DFT results

Q: What does r²SCAN+D4 give for the point defect V(Te)× (site 1 of 6) in monoclinic Mg2Cd5STe6 in Cm (relative to the pure elements, supercell of 28 atoms) (remark: doubtful: it includes the strain energy of another functional's geometry)?
A: The defect formation energy is 3.1 eV.

Q: What does r²SCAN+SOC give for the point defect V(S)× (site 3 of 5) in trigonal Cd2Zn6S5Se3 in P3m1 (relative to the pure elements, supercell of 48 atoms) (remark: doubtful: it includes the strain energy of another functional's geometry)?
A: The defect formation energy is 4.3 eV.

Task: estimate the optB88-vdW result for the point defect V(Si)× (next to 3 Ge and 1 Sn) in triclinic Sn2SiGe2 in P1 (relative to the pure elements, supercell of 30 atoms) (remark: doubtful: it includes the strain energy of another functional's geometry).
Answer: defect formation energy 0.0 eV

Q: What does DFT (PBEsol) give for the point defect V(Cs)× (7-fold site) in orthorhombic Cs2AgCl in Cmcm (relative to the pure elements, supercell of 40 atoms) (remark: doubtful)?
A: The defect formation energy is 1.3 eV.

Task: estimate the HSE06 hybrid DFT result for the point defect V(Pd)× (8-fold site) in monoclinic Pd3Te4 in C2/m (Pd-rich limit, 28-atom supercell) (remark: doubtful: it includes the strain energy of another functional's geometry).
Answer: defect formation energy 1.0 eV

Q: What does OFR2 give for the point defect V(Si)× (site 9 of 9) in orthorhombic GeSi9C2 in Pmm2 (relative to the pure elements, supercell of 48 atoms) (remark: doubtful: it includes the strain energy of another functional's geometry)?
A: The defect formation energy is 1.3 eV.

Task: estimate the HSE06 hybrid DFT result for the point defect V(In)× (site 5 of 6) in rhombohedral In6GaAlP8 in R3m (relative to the pure elements, supercell of 48 atoms) (remark: doubtful: it includes the strain energy of another functional's geometry).
Answer: defect formation energy 5.3 eV

Q: What does PET-MAD-S 1.6 (machine-learned potential) give for the point defect Au(Cd)× in monoclinic CsAuCdSe2 in C2/m (relative to the pure elements, supercell of 30 atoms)?
A: The defect formation energy is 2.1 eV.

Q: What does r2SCAN meta-GGA give for the point defect V(Al)× (site 4 of 4) in trigonal Al4AsSb3 in P3m1 (relative to the pure elements, supercell of 72 atoms) (remark: doubtful)?
A: The defect formation energy is 2.6 eV.

Task: estimate the MS-B86bl result for a neutral Al interstitial in GaAlNP in Pmn21 (32-atom cell, from the pure elements) (remark: doubtful: it includes the strain energy of another functional's geometry).
Answer: defect formation energy 2.9 eV

Q: What does DFT (PBEsol) give for the point defect V(Rh)× in cubic TaNbMoRh in F-43m (relative to the pure elements, supercell of 32 atoms) (remark: doubtful)?
A: The defect formation energy is 2.8 eV.

Q: What does MACE-MPA-0 (machine-learned potential) give for the point defect V(Pt)× (site 2 of 3) in tetragonal La2ScPt4Ga3 in P-4m2 (relative to the pure elements, supercell of 30 atoms)?
A: The defect formation energy is 1.7 eV.